DFT results

We ran HSE06 on a Si dangling bond (backed by two Si and one O) with added H near the interface of SiO2 on Si(001) (1.3 Å into the Si from interface 1) (remark: one site in one model; a lower structure may be missing; this method missed its lab check) and found that its energy released on binding a free H atom, with the defect in charge state 0 both before and after is 3.63 eV, its energy gained on binding a free hydrogen atom when the Fermi level lies at the valence band maximum of silicon is 3.35 eV, its Eb vs. free H atom (EF at Si midgap, positive if bound) is 3.63 eV and its hydrogen binding energy referenced to the free atom for a Fermi level at the silicon conduction band edge (positive when bound) is 3.63 eV.
When oxygen vacancy with incorporated hydrogen near the interface between amorphous HfO₂ and the amorphous InGaZn₄O₇ beneath it (d_int = 1.0 Å (in a-HfO₂, from interface #1)) is calculated with HSE06 (remark: one site in one model; includes a wider rearrangement of the stack; not checked against measurements), the energy released on binding a free H atom, with the defect in charge state +1 both before and after is 4.60 eV.
When an O vacancy with added H near the interface of amorphous SiO2 on amorphous InGaZnO4 (6.4 Å into the amorphous InGaZnO4 from interface 1) is calculated with HSE06 (remark: one site in one model; not checked against measurements), the energy released on binding a free H atom, with the defect in charge state +1 both before and after is 3.30 eV.
We ran HSE06+D3(BJ) on the O-centered Hf₂O dangling bond near the monolayer WSe₂–amorphous HfO₂ interface after H addition (d_int = 1.4 Å (in a-HfO₂, from interface #2)) (remark: one site in one model; a lower structure may be missing; not checked against measurements) and found that its binding energy (positive if bound) relative to a free H atom (Fermi level at the VBM of monolayer WSe2) is 3.79 eV, its binding energy (positive if bound) relative to a free H atom (Fermi level at mid-gap of monolayer WSe2) is 2.92 eV and its binding energy (positive if bound) relative to a free H atom (Fermi level at the CBM of monolayer WSe2) is 2.04 eV.
When a •C≡Si3 center with H added close to the SiO₂/4H-SiC{0001} interface of model 3 (C-face (0001̄) 4H-SiC under study at interface 2 with SiO₂, defect depth 0.9 Å in the 4H-SiC) is calculated with r²SCAN (remark: one site in one model; a lower structure may be missing; the same calculation in HSE06 missed its lab check), the energy released on binding a free H atom, with the defect in charge state 0 both before and after is 4.44 eV, the binding energy relative to an isolated H atom (positive if bound) with the Fermi level at the 4H-SiC valence band maximum is 4.44 eV, the energy cost of removing the bound H as a free atom with EF at mid-gap of 4H-SiC is 4.44 eV and the energy cost of removing the bound H as a free atom with EF at the conduction band edge of 4H-SiC is 3.26 eV.
We ran HSE06 on Cu substituting for In, with extra H, close to the interface of amorphous Al₂O₃ with bixbyite-type In₂O₃(001) (3.7 Å away from interface 1, within the bixbyite In₂O₃) (remark: one site in one model; not checked against measurements) and found that its energy released on binding a free H atom, with the defect in charge state 0 both before and after is 4.65 eV, its energy released on binding a free H atom, with the defect in charge state -1 both before and after is 2.58 eV, its BE w.r.t. free H atom (EF at bixbyite In₂O₃ VB edge, positive = bound) is 5.64 eV, its energy released on binding a free H atom with the Fermi level in the middle of the band gap of bixbyite In₂O₃ is 4.65 eV and its BE w.r.t. free H atom (positive = bound, EF at bixbyite In₂O₃ CB edge) is 3.45 eV.
When a Ga vacancy plus added H near the amorphous Al₂O₃/amorphous InGaZnO₄ interface (d_int = 2.2 Å (in a-InGaZnO₄, from interface #1)) is calculated with r²SCAN (remark: one site in one model; an unsure charge correction; the passivant doesn't stay bonded at the defect; includes a wider rearrangement of the stack; its depth differs with its charge; not checked against measurements), the energy released on binding a free H atom, with the defect in charge state -1 both before and after is 4.15 eV, the energy released on binding a free H atom, with the defect in charge state -2 both before and after is 4.68 eV and the energy required to remove the H atom to a free atom, with the Fermi level at the CBM of amorphous InGaZnO₄ is 3.99 eV.
When a Si dangling bond (backed by three Si, a centre of the Pb family) with added H near the interface of Si2N2O on Si(001) (0.9 Å into the Si from interface 1) is calculated with r²SCAN (remark: one site in one model; a lower structure may be missing; the same calculation in HSE06 missed its lab check), the energy released on binding a free H atom, with the defect in charge state 0 both before and after is 3.24 eV, the energy gained on binding a free hydrogen atom when the Fermi level lies at the valence band maximum of silicon is 3.24 eV, the Eb vs. free H atom (EF at Si midgap, positive if bound) is 3.24 eV and the hydrogen binding energy referenced to the free atom for a Fermi level at the silicon conduction band edge (positive when bound) is 3.24 eV.
We ran HISS on substitutional hafnium (Hf_Ga) with additional hydrogen near the a-Al₂O₃/a-InGa₃Zn₂O₈ heterointerface (d_int = 2.2 Å (in a-InGa₃Zn₂O₈, from interface #1)) (remark: one site in one model; not checked against measurements) and found that its dissociation energy for release of a free H atom, EF = E_VBM of a-InGa₃Zn₂O₈ is 6.02 eV, its energy gain on capture of a free H atom (positive if bound), Fermi level at the centre of the a-InGa₃Zn₂O₈ gap is 4.11 eV and its energy required to remove the H atom to a free atom, with the Fermi level at the CBM of amorphous InGa₃Zn₂O₈ is 2.20 eV.
When substitutional tungsten (W_In) with additional hydrogen near the a-Al₂O₃/a-In₃GaZn₂O₈ heterointerface (d_int = 2.5 Å (in a-In₃GaZn₂O₈, from interface #1)) is calculated with HSE06 (remark: one site in one model; includes a wider rearrangement of the stack; not checked against measurements), the energy released on binding a free H atom, with the defect in charge state +2 both before and after is 2.92 eV.
When oxygen vacancy with incorporated hydrogen near the interface between amorphous HfO₂ and the amorphous InGa₃Zn₂O₈ beneath it (d_int = 0.7 Å (in a-InGa₃Zn₂O₈, from interface #1)) is calculated with HISS (remark: one site in one model; a nearby site is lower; a lower state of another sort isn't counted; a lower structure may be missing; the passivant doesn't stay bonded at the defect; its depth differs with its charge; not checked against measurements), the dissociation energy for release of a free H atom, EF = E_VBM of a-InGa₃Zn₂O₈ is 6.56 eV and the energy gain on capture of a free H atom (positive if bound), Fermi level at the centre of the a-InGa₃Zn₂O₈ gap is 4.65 eV.
When a Ga dangling bond (backed by two As and one O) with added H near the interface of Al2O3 on cation-terminated In0.5Ga0.5As(001) (0.4 Å deep in In₀.₅Ga₀.₅As, from interface 1 at its cation-terminated top (001) face bordering Al₂O₃) is calculated with r²SCAN (remark: one site in one model; a lower structure may be missing; not checked against measurements), the energy released on binding a free H atom, with the defect in charge state 0 both before and after is 3.11 eV, the binding energy (BE) relative to gas-phase atomic H (EF − E_VBM = 0 in In₀.₅Ga₀.₅As, positive means bound) is 2.55 eV, the H binding energy Eb (free-atom reference, positive if bound, EF at In₀.₅Ga₀.₅As midgap) is 2.64 eV and the BE w.r.t. free H atom (positive = bound, EF at In₀.₅Ga₀.₅As CB edge) is 2.74 eV.
When a Ga dangling bond (backed by two As and one O) with added H near the interface of Al2O3 on Ga-terminated GaAs(001) (0.5 Å from interface 2 on the GaAs side, bottom cation-terminated GaAs(001) surface in contact with Al₂O₃) is calculated with HISS (remark: one site in one model; a lower structure may be missing; not checked against measurements), the energy released on binding a free H atom, with the defect in charge state 0 both before and after is 3.34 eV, the binding energy (BE) relative to gas-phase atomic H (EF − E_VBM = 0 in GaAs, positive means bound) is 2.29 eV, the H binding energy Eb (free-atom reference, positive if bound, EF at GaAs midgap) is 3.10 eV and the BE w.r.t. free H atom (positive = bound, EF at GaAs CB edge) is 3.06 eV.
When Si_db + H (site back-bonded to three Si) near the interface of an Al₂O₃ film on a Si(001) substrate (in the silicon, 0.9 Å away from interface 1 with Al₂O₃, top (001) face) is calculated with HISS (remark: one site in one model; a lower structure may be missing; the same calculation in HSE06 missed its lab check), the energy released on binding a free H atom, with the defect in charge state 0 both before and after is 3.24 eV, the energy gained on binding a free hydrogen atom when the Fermi level lies at the valence band maximum of silicon is 3.06 eV, the Eb vs. free H atom (EF at Si midgap, positive if bound) is 3.24 eV and the hydrogen binding energy referenced to the free atom for a Fermi level at the silicon conduction band edge (positive when bound) is 2.70 eV.
When N on Si's site with added H near the interface of HfO2/SiO2 on Si0.75Ge0.25(001) strained to Si (distance into Si₀.₇₅Ge₀.₂₅ from interface 1: 2.7 Å (upper (001) face of Si₀.₇₅Ge₀.₂₅, SiO₂ overlayer)) is calculated with HSE06 (remark: one site in one model; not checked against measurements), the energy released on binding a free H atom, with the defect in charge state 0 both before and after is 3.10 eV, the binding energy (BE) relative to gas-phase atomic H (EF − E_VBM = 0 in Si₀.₇₅Ge₀.₂₅, positive means bound) is 3.10 eV, the H binding energy Eb (free-atom reference, positive if bound, EF at Si₀.₇₅Ge₀.₂₅ midgap) is 3.10 eV and the BE w.r.t. free H atom (positive = bound, EF at Si₀.₇₅Ge₀.₂₅ CB edge) is 2.73 eV.